crystal, space group, system, method, remark, result, measured
La3AgSnS7, P63, at 300 K, r2SCAN meta-GGA, -, lattice thermal conductivity 1.6 W/(m K); isotopically pure lattice thermal conductivity 1.6 W/(m K); lattice thermal conductivity in 100 nm grains 1.2 W/(m K); lattice thermal diffusivity 1.0 mm²/s; isochoric heat capacity 1.60 MJ/(m³ K); heat capacity weighted anharmonic linewidth percent of frequency 2.2, -
w-boron nitride, -, temperature: 300 K, r2SCAN meta-GGA, -, lattice thermal conductivity 660 W/(m K); isotopically pure lattice thermal conductivity 1300 W/(m K); lattice thermal conductivity in 100 nm grains 190 W/(m K); lattice thermal diffusivity 290 mm²/s; isochoric heat capacity 2.26 MJ/(m³ K); heat capacity weighted anharmonic linewidth percent of frequency 0.045, "BN (phase not stated): thermal conductivity 60 W/(m K) (ceramic, 298 to 373 K)"
orthorhombic Mg3Cs4H10, Cmce, temperature: 300 K, r2SCAN meta-GGA, -, lattice thermal conductivity 2.0 W/(m K); isotopically pure lattice thermal conductivity 2.0 W/(m K); lattice thermal conductivity in 100 nm grains 1.3 W/(m K); lattice thermal diffusivity 1.5 mm²/s; isochoric heat capacity 1.34 MJ/(m³ K); heat capacity weighted anharmonic linewidth percent of frequency 3.5, -
rhombohedral LaNaSe2, R-3m, temperature: 300 K, r²SCAN+rVV10, -, lattice thermal conductivity 3.4 W/(m K); isotopically pure lattice thermal conductivity 3.4 W/(m K); lattice thermal conductivity in 100 nm grains 2.7 W/(m K); lattice thermal diffusivity 2.4 mm²/s; isochoric heat capacity 1.43 MJ/(m³ K); heat capacity weighted anharmonic linewidth percent of frequency 2.0, -
tetragonal NiMgO2, P4/mmm, temperature: 600 K, r²SCAN+U, -, lattice thermal conductivity 19 W/(m K); isotopically pure lattice thermal conductivity 20 W/(m K); lattice thermal conductivity in 100 nm grains 11 W/(m K); lattice thermal diffusivity 4.5 mm²/s; isochoric heat capacity 4.21 MJ/(m³ K); heat capacity weighted anharmonic linewidth percent of frequency 2.6, -
monoclinic ordered TiGe0.5Si0.5, P21/m, temperature: 600 K, r2SCAN meta-GGA, "metallic, and in good metals electrons carry most of the heat; by r2SCAN, their part is 27 W/(m K) at 300 K; the lattice part leaves out scattering by electrons, so may be too high", lattice thermal conductivity 8.5 W/(m K); isotopically pure lattice thermal conductivity 8.8 W/(m K); lattice thermal conductivity in 100 nm grains 6.4 W/(m K); lattice thermal diffusivity 3.3 mm²/s; isochoric heat capacity 2.61 MJ/(m³ K); heat capacity weighted anharmonic linewidth percent of frequency 1.1, -
hexagonal GaSr3Na3P4, P63mc, temperature: 300 K, r²SCAN+rVV10, -, lattice thermal conductivity (a) 1.4 W/(m K); lattice thermal conductivity (b) 1.4 W/(m K); lattice thermal conductivity (c) 1.7 W/(m K), -
La2Mo3O12, C2/c, at 600 K, r2SCAN meta-GGA, -, lattice thermal conductivity (a) 1.2 W/(m K); lattice thermal conductivity (b) 1.0 W/(m K); lattice thermal conductivity (c) 0.98 W/(m K), -